At the PBEsol level, CdHgSeTe (Pm) (+1.6% uniaxial strain along [001]) shows a computed electronic band gap of 0.00 eV.

According to LDA, Ge1 Pd1 Se4 (P2/m) has an average DOS within approximately ±0.2 eV of the Fermi level of 0.213 states/eV per atom.

At the LDA level, SrSnBr6 (Fm-3m) shows a CBM effective mass of 0.29 m₀.

According to PBEsol, Rh1 Sc1 Zn4 (F4̄3m) (+2.4% uniaxial strain along [001]) has a computed minimum direct band gap of 0.562 eV.

According to PBEsol, HfNi2Si2 (I4/mmm) (+2% uniaxial strain along [001]) has an average DOS within approximately ±0.2 eV of the Fermi level of 0.582 states/eV per atom, an unscreened plasma energy averaged over polarisation directions of 5.281 eV, a ħω_p,ab of 4.563 eV, a c-axis Drude plasma frequency of 6.484 eV, a direction-averaged ρλ of 9.715 10⁻¹⁶ Ω m² and a basal-plane resistivity scaling figure of merit (ρ_0λ) of 11.85 10⁻¹⁶ Ω m².

According to PBEsol, SrMg2Bi2 (I4/mmm) (-1% biaxial strain in the (001) plane) has a lowest ω_opt(Γ) (< 0 if imaginary) of 59.39 cm-1.

At the r²SCAN level, Sr2CrWO6 (I4/m) (remark: without LO-TO splitting) shows an ω_max(Γ) of 829 cm-1.

At the PET-OMat-S (machine-learned potential) level, Al2 Fe3 Sn1 (P3̄m1) shows a lowest ω_opt(Γ) (< 0 if imaginary) of 147.3 cm-1.

According to PBEsol, Br4 K2 Na1 Tl1 (Cmmm) has an aggregate compressional wave velocity V_P of 2.713 km/s, an aggregate shear-wave velocity V_S of 1.462 km/s and a Debye temperature Θ_D from the average sound velocity of 151.8 K.

According to MS-PBEl, As4 Ca2 Hf1 Zr1 (P2/m) (on the lattice of Ca2HfZrP4) has an average DOS within approximately ±0.2 eV of the Fermi level of 0.140 states/eV per atom.

At the r²SCAN level, L21 Co₂FeAl (-1.5% uniaxial strain along [111]) shows a lowest ω_opt(Γ) (< 0 if imaginary) of 254.7 cm-1.

According to r²SCAN, Se4 Tl2 Zn1 (I4̄2m) has a computed electronic band gap of 0.37 eV.